Simulation summary

compound; case; functional; remark; base-10 logarithm of the uptake rate on W(110) relative to Si₃N₄ at 150 °C; base-10 logarithm of the uptake rate on W(110) relative to Si₃N₄ at 250 °C; base-10 logarithm of the uptake rate on W(110) relative to Si₃N₄ at 350 °C
clean W(110) vs. a-Si₃N₄ bearing 4.3 NH₂/nm² and 4.3 NH/nm²; "initial uptake of bis(cyclopentadienyl)dimethylhafnium after the inhibitor butanal (100 Pa; a full layer wherever it stays), at 10 Pa precursor"; transition-state theory on r2SCAN+rVV10 (no better than guessing on published processes); "this method missed its lab check on sticking probabilities; first steps on ideal surfaces, not a film's selectivity; one patch of a glass that a learned potential made; the slab has a lower form; this approach missed its lab check on selectivity; uptake on W(110) is rough"; 4.0; 3.4; 3.1